DFT results

formula & symmetry & functional & remark & energy of formation [eV/atom] \\
\hline
Mg₂CdSe₃ & Cc & MS0 & doubtful: it includes the strain energy of another functional's geometry & -1.13 \\
BaSr₂Cu & R-3m & MS1 & doubtful: it includes the strain energy of another functional's geometry & 0.06 \\
BaScAuS₃ & P2₁/m & HSE06 & - & -1.66 \\
AgCu & P4/mmm & PBEsol & - & 0.04 \\
Nb₅CrMn₄ & P4/mmm & HSE06 & doubtful: it includes the strain energy of another functional's geometry & 0.50 \\
Ru₂RhNi₂Al₅ & P4mm & r2SCAN & - & -0.80 \\
Y6C2PS3 & C2/m & PBEsol & - & -1.58 \\
SrCaAg₂As₂ & P-3m1 & PET-OMAD-S (machine-learned potential) & - & -0.78 \\
Co₃Cu & P4/mmm & LDA & doubtful: it includes the strain energy of another functional's geometry & 0.11 \\
orthorhombic LaGaO₃ & - & HSE06 & - & -2.85 \\
AgC₂O₂ & P2₁/c & r2SCAN & doubtful: it includes the strain energy of another functional's geometry & -0.41 \\
Cd₃Hg₄STe₆ & Cm & vdW-DF-cx & doubtful: it includes the strain energy of another functional's geometry & -0.20 \\
NbAu₂Ag & R3m & MACE-MPA-0 (machine-learned potential) & - & -0.02 \\
BaSr₂CaS₄ & Cmmm & r2SCAN & - & -2.43 \\
LuZrCoNiAl & Pmm2 & PBEsol & - & -0.49 \\
Y₃Zn₂Si₄ & C2/m & vdW-DF2 & doubtful: it includes the strain energy of another functional's geometry & -0.44 \\
Sc₂Ni₂Se₇ & Fd-3m & r2SCAN & - & -0.92 \\
Zr₄Cu₃ & I4/mmm & PBEsol & - & -0.13 \\
Pd₄Mg₃Al & Im-3m & r2SCAN & - & -0.79 \\
Au₂Ag₇Ga₂ & C2/m & LDA & doubtful: it includes the strain energy of another functional's geometry & -0.03 \\
InSb5Te9 & P31m & mBEEF & doubtful: it includes the strain energy of another functional's geometry & -0.14 \\
InAl₄As₂Sb₃ & R3m & r2SCAN & - & -0.34 \\
Sc₈Ag₄Zn₃Cd & Fmm2 & PET-OMat-S (machine-learned potential) & - & -0.32 \\
RhGeTe & Pbca & PET-OMAD-S (machine-learned potential) & - & -0.53 \\